First-principles data

optB86b-vdW predicts that antimony at the niobium position in Ta₂NbMoSe₈ (space group P6̄m2, #187) (1 of 4 replaced) (remark: doubtful: it includes the strain energy of another functional's geometry) has a substitution energy E_sub of 3.67 eV.
PET-OMat-S (machine-learned potential) predicts that phosphorus at the nitrogen position in AgH₃NBr (space group P2₁/m, #11) (1 of 12 replaced) has a substitution energy E_sub of 1.48 eV.
r2SCAN gives cobalt at the iron position (site 2 of 2) in MnFe₃Al₄ (space group P4/mmm, #123) (1 of 12 replaced) (remark: doubtful: the cells may be in different spin or electronic states, so their differences needn't come from the stated change) a substitution energy E_sub of -1.03 eV.
HSE06 gives niobium at the copper position in SrCuO₂ (space group Cmcm, #63) (1 of 8 replaced) a substitution energy E_sub of -5.67 eV.
MS-PBEl gives lutetium at the tungsten position in D019 WIr₃ (1 of 6 replaced) (remark: doubtful: it includes the strain energy of another functional's geometry) a substitution energy E_sub of -0.82 eV.
PBEsol gives nickel at the platinum position in RuPt (space group C2/m, #12) (1 of 18 replaced) a substitution energy E_sub of 0.06 eV.
HSE06 predicts that silver at the zinc position (site 1 of 4) in Hg₃Zn₄Te₇ (space group Cm, #8) (1 of 12 replaced) (remark: doubtful: it includes the strain energy of another functional's geometry) has a substitution energy E_sub of 1.39 eV.
SevenNet-0 (machine-learned potential) gives W substituting for V in V (space group Im-3m) (1 in 32) a substitution energy E_sub of -0.85 eV.
PBEsol predicts that gallium at the tin position (next to 6 Nb and 6 Sn) in TiNbCSn (space group P6̄m2, #187) (1 of 8 replaced) has a substitution energy E_sub of -0.51 eV.
HSE06 gives sulfur at the oxygen position (2-fold site) in WInO₄ (space group P2₁/c, #14) (1 of 16 replaced) (remark: doubtful: it includes the strain energy of another functional's geometry) a substitution energy E_sub of 3.55 eV.
r2SCAN gives Sc substituting for Zr in Ba3Zr2PbO9 (space group P-3m1) (1 in 6) a substitution energy E_sub of 2.80 eV.
HSE06 predicts that arsenic at the indium position in corundum-type In₂S₃ (1 of 12 replaced) (remark: doubtful: it includes the strain energy of another functional's geometry) has a substitution energy E_sub of 2.05 eV.